Computed values

At the PBEsol ΔSCF on r²SCAN+rVV10 geometries level, a Ta atom (in C8H24N4Ta; bonded to 4 N, and to Ge of the surface) of reacted Ta(NMe2)5 (split into C8H24N4Ta (on Ge) and C2H6N (on Ge)) on bare Ge(100) in the p(2×2) buckled-dimer reconstruction (surface coverage 0.78 nm⁻²) (remark: its lab check passed, but had no case like this; its calibration, in a metal, may not carry over; other products may be lower; less sure, as electrons probably drifted into a level that the hole pulls down; less sure for a transition metal in a compound) shows a core-level Ta 4f7/2 binding energy (from the vacuum level of the adsorbate-free surface, calibrated to one measured line) of 28.89 eV. At the r²SCAN+rVV10 level, the removal of one surface atom as SiF4(g) on α-cristobalite SiO<sub>2</sub>(101), reconstructed and bearing NH<sub>2</sub>, with 4.9 HF nm⁻² adsorbed (simulation cell with a 1.63 nm² cross-section parallel to the surface) (remark: not checked against measurements; an upper bound; the surface is metastable, as it has a lower form) shows a removal energy (at the easiest site found, with any ligands taken from the surface) of 4.94 eV. According to ωB97M-V//ωB97X-D3(BJ), the gas-phase silylation reaction CuI + SiH<sub>2</sub>Cl<sub>2</sub> → Cu(SiHCl<sub>2</sub>) + HI (remark: not checked against measurements; the saddle lies below the separated products) has an activation enthalpy at 298 K (from separated reactants, singlet path) of 90.9 kJ/mol. According to PW6B95-D3(BJ)//ωB97X-D3(BJ), gas-phase Ir(Me-amd)(CO)<sub>2</sub> + OH -> Ir(CH<sub>3</sub>NC(CH<sub>2</sub>)NCH<sub>3</sub>)(CO)<sub>2</sub> + H<sub>2</sub>O (Me-amd: N,N'-dimethylacetamidinate) (remark: the same calculation in ωB97M-V missed its lab check on activation energies) has an activation enthalpy at 298 K (from separated reactants, doublet path) of -20.3 kJ/mol. According to LDA, polar orthorhombic (Pca21) Hf<sub>0.5</sub>Zr<sub>0.5</sub>O<sub>2</sub> with Ti on 12.5% of the cation sites ((111) thin film under +2% biaxial strain, one quasirandom Hf<sub>14</sub>Zr<sub>14</sub>Ti<sub>4</sub>O<sub>64</sub> supercell) (remark: not checked against measurements) has a mean static permittivity (at fixed strain) of 31.3, a static permittivity normal to the film (at fixed strain) of 27.8, a mean optical permittivity of 5.59, a static permittivity along the long axis a (at fixed strain) of 25.2, a static permittivity along b (at fixed strain) of 34.6 and a static permittivity along the polar axis c (at fixed strain) of 34.2. According to ωB97M-V//r²SCAN+rVV10, Zr(NEtMe)4 adsorbed on hydroxylated bixbyite In2O3(111), with 3.4 bridging OH per nm² (coverage 0.56 per nm², intact) (remark: not checked against measurements; at best metastable, as a reacted form is lower in r2SCAN+rVV10; a bond of the surface opens) has an adsorption energy (negative if bound) of -1.90 eV. According to transition-state theory on RPBE with PBEsol's prefactor, one Ni adatom at the triangular-microfaceted B step of the Zr(0001) surface (remark: the same calculation in r2SCAN+rVV10 missed its lab check on barriers; the adatom is metastable, as it's lower once it enters or rearranges the surface; the program warned about an electronic state; the slab's magnetism may be an artefact; the prefactor is assumed, and may be tenfold off) has a rate per path of descending the step by exchange (25 °C) of 1.6e+06 s⁻¹, a rate per path of descending the step by exchange (100 °C) of 3e+07 s⁻¹, a rate per path of descending the step by exchange (250 °C) of 8.4e+08 s⁻¹ and a rate per path of descending the step by exchange (400 °C) of 5.4e+09 s⁻¹. At the rev-vdW-DF2 level, SiH2I2 adsorbed on Si-terminated TaSi2(10-12) precovered with 9.2 Cl per nm² (1.53 nm² cell) (remark: this method missed its lab check on clean surfaces; the surface itself rearranges; the layer rearranges into a lower form than its reference; it may split as it lands; an adsorbed state may be short-lived; may include a further rebuilding of the surface; the layer is metastable; it binds differently on the clean surface) shows a change in adsorption energy from the clean surface (positive if weaker) of 0.81 eV. At the optB88-vdW//rev-vdW-DF2 level, CH<sub>3</sub>CHCH<sub>2</sub>* → CH<sub>2</sub>CHCH<sub>2</sub>* + H* on Ir(211) precovered with 7.3 CO/nm² (1.09 nm² of surface per periodic cell) (remark: the same calculation in rev-vdW-DF2 missed its lab check on clean surfaces' barriers; the layer has a lower arrangement that the search missed; the barrier may be too high, as the path starts above the reactants' lowest state; the layer rearranges into a higher form than its reference, and a lower one may exist; any barrier to entering the layer is left out) shows an energy of the transition state relative to the gas-phase reactant of -0.98 eV. At the r²SCAN on HSE06 geometries level, titanium at the zirconium position (TiZr) in monoclinic zirconia in #14 (charge -1, spin 1/2, about C1 symmetry, nucleus: Zr with 7 O at 2.06 to 2.29 Å, 3.43 Å from the atom with the most spin) shows a net spin on the atom (in its Voronoi cell) of 0.006 electrons. At the LAK on r²SCAN geometries level, an O atom (bonded to 3 In and 1 Zn; 2.93 Å from the defect) at interstitial H (charge -1; as H on metal; nearest metals Zn at 1.6 Å, In at 1.9 Å, Zn at 2.2 Å, In at 3.2 Å and In at 3.2 Å) in amorphous ternary oxide containing indium and zinc in a mole ratio of 1 to 1 (remark: such values missed their lab check; a learned potential made the glass; usually not the lowest form at this charge) shows a quadrupole coupling C_Q of ¹⁷O of 2.25 MHz. At the HSE06 level, a carbon–gallium defect pair (CO–GaAl) in α-alumina in #167 (charge +1, spin 1/2, about C1 symmetry, nucleus: Al with 6 O at 1.81 to 2.00 Å, 2.93 Å from the atom with the most spin) (remark: this charge is never the stable one) shows a quadrupole coupling eQVzz/h of ²⁷Al of 6.06 MHz, a field-gradient asymmetry η of 0.68, a net spin on the atom (in its Voronoi cell) of 0.006 electrons, a net s spin on the atom (in its PAW sphere) of 0.002 electrons, a net p spin on the atom (in its PAW sphere) of 0.003 electrons and a net d spin on the atom (in its PAW sphere) of 0.001 electrons. According to B3LYP-D4/C-PCM, the aqueous cleavage of the Si-B bond of SiH2(OH)-BH3⁻ (a cluster model of boron-doped silicon) by NH2O⁻ (3 further explicit waters, etchant at 1 mol/L, direct path with no adduct) (remark: this method missed its lab check; continuum solvation is poor at so high a charge) has a Gibbs energy rise at 25 °C (between the two points that set ωB97M-V's barrier) of 119.4 kJ/mol. At the ωB97X-D3(BJ) level, the gas-phase O + Zn(C<sub>2</sub>H<sub>5</sub>)<sub>2</sub> abstraction product complex before dissociation into Zn(CH<sub>3</sub>CH)(C<sub>2</sub>H<sub>5</sub>) and OH (S = 1) shows an entropy at 298 K and 1 bar relative to the separated reactants of -83.7 J/(mol K), a Zn-O distance (additional bond between the two reactants) of 1.80 Å, a Zn-O Mayer bond order (additional bond between the two reactants) of 0.94, a total Hirshfeld charge on the first reactant's atoms of 0.47 e and a net spin population on the first reactant's atoms of 1.98. At the HSE06 level, a P vacancy near the HfO<sub>2</sub>/In-terminated InP(001) interface (2.0 Å into the InP from interface 2, the lower cation-terminated (001) face of InP against HfO2, at a site bonded to 4 In) (remark: one site in one model; one charge is only metastable; the defect moves or rebonds away from this site; not converged with the cell's size; this method missed its lab check; includes rebonding) shows a vertical level above valence band of InP (charge -2 to -3) of 2.09 eV, a relaxation energy after the vertical transition (charge -2 to -3) of 0.52 eV, a vertical level above valence band of InP (charge -3 to -2) of 0.87 eV, a relaxation energy after the vertical transition (charge -3 to -2) of 0.71 eV and a mass-weighted displacement ΔQ between the charge states (-2/-3) of 27.1 amu^½ Å. According to HSE06, Be on Ga's site next to Zn on Ga's site in wurtzite GaN in P63mc (charge -1, spin 1/2, about C1 symmetry, nucleus: Ga with 4 N at 1.93 to 1.96 Å, 1.96 Å from the atom with the most spin) (remark: the isotropic part lacks core polarization) has a principal ⁶⁹Ga hyperfine value (smallest in size) of -90.5 MHz, a principal ⁶⁹Ga hyperfine value (middle in size) of -97.1 MHz and a principal ⁶⁹Ga hyperfine value (largest in size) of -99.6 MHz. At the harmonic transition-state theory on RPBE//rev-vdW-DF2 level, the elementary step HfI<sub>4</sub>* → HfI<sub>3</sub>* + I* on the Si-terminated (210) surface of HfSi (cell with b < c < a) shows a log10 of the forward rate constant in s⁻¹ (200 °C) of 9.9, a log10 of the forward rate constant in s⁻¹ (300 °C) of 10.3, a log10 of the forward rate constant in s⁻¹ (400 °C) of 10.6, a log10 of the backward rate constant in s⁻¹ (300 °C, per site at unit coverages) of 8.8 and a log10 of the reaction probability per collision from the gas (300 °C) of 0.0. At the RPBE on r²SCAN geometries level, vacancy-mediated iridium diffusion in cubic RuSi (ruthenium monosilicide) in #221 (substituting for Ru, as a complex with a vacant Ru site) (remark: not checked against measurements) shows a solute-vacancy binding energy (positive if they attract) of 0.22 eV. According to rev-vdW-DF2, CH<sub>3</sub>CH(CH<sub>3</sub>)OH* → CH<sub>3</sub>CH(CH<sub>2</sub>)OH* + H* on EtCp-precovered Mo(110) (2.3 EtCp/nm²) (1.75 nm² of surface per periodic cell) has a C-H distance in the transition state (breaking bond) of 1.51 Å, a magnitude of the transition state's imaginary frequency (rigid slab) of 911 cm-1, a net Bader charge on the adsorbate in the transition state of -0.43 e and a zero-point correction to the forward barrier of -0.15 eV. At the r²SCAN+rVV10 level, a bilayer of H-MoSTe (Te-Mo-S from the bottom) on H-MoSTe (S-Mo-Te from the bottom) in AbA AcA stacking (bottom-up stacking notation, uppercase anions) (remark: not checked against measurements) shows an energy relative to AbA BaB stacking of 76.56 meV per unit cell and an interlayer spacing between the facing atomic planes of 4.235 Å. According to HSE06 on r²SCAN geometries, an In atom (with a share of the trapped electrons; neighbours O at 2.13, 2.25, 2.26 and 2.40 Å; nearest metal In at 2.89 Å; 1.94 Å from the defect) at an O vacancy with one H 3.7 Å away (charge -1; as H on metal; the missing O was bonded to 3 In; the metals nearest to the vacant site are In at 1.9 Å, In at 2.0 Å, In at 2.4 Å, In at 2.7 Å and Zn at 4.0 Å) in amorphous ternary oxide containing indium and zinc in a mole ratio of 5 to 1 (remark: such values missed their lab check, which had only other elements; a learned potential made the glass; the structure isn't a minimum in HSE06; it may ionize in a larger cell; metals trap two of the electrons, and in HSE06 such forms are almost never as stable as charge +1) has a quadrupole coupling C_Q of ¹¹⁵In of -239 MHz and a field-gradient asymmetry η of 0.78. According to rev-vdW-DF2, the band of the Si-H stretch of SiH bonded to three Si (one mode per cell) at the reacting site after the step Ge2H6(g) → Ge2H5* + H* (at neighbouring atoms of two dimers in one row (bare Si and bare Ge)) on clean (2 × 1) Si(001) surface (cell covering 2.4 square nanometres) (remark: the product may have lower forms) has a mean length of the stretching bonds of 1.510 Å. At the r²SCAN level, BeSe in F-43m (in shear on (111) along [1-10], other stresses relaxed) shows a shear modulus (at small strain) of 47 GPa. At the RPBE//rev-vdW-DF2 level, RuF5* → RuF4* + F* on Ru-precovered, Al-terminated RuAl(100) (22.3 Ru/nm²) (A = 1.07 nm²) (remark: the layer rearranges into a lower form than its reference; an adsorbed state may be short-lived; it may split as it lands; the layer has a lower arrangement that the search missed; counts from the reactant's rearranged layer; the layer is metastable; further bonds break past the saddle) shows an activation barrier from the adsorbed reactant of 1.33 eV.